First-principles data

Al0.9Y0.1O0.91N0.39/GaN heterojunction by dielectric-dependent PBE0 (remark: a learned potential made the glass) => calculated energy gap of the insulator 5.248 eV